First-principles data

According to r²SCAN, Mn substituting for Sc at the Σ11 (113)[1-10] symmetric tilt grain boundary of L1₂ Al3Sc (with 1.81 solute atoms per square nanometre) has a nearest-neighbor Mn-Al distance (shortest) of 2.64 angstrom, a nearest-neighbor Mn-Sc distance (shortest) of 2.91 angstrom, a Bader charge on the manganese solute of -0.29 e, an extra boundary-normal displacement of the grains compared with the clean boundary (positive = expansion) of -0.11 angstrom and a Mn solute magnetic moment of 3.47 μ_B.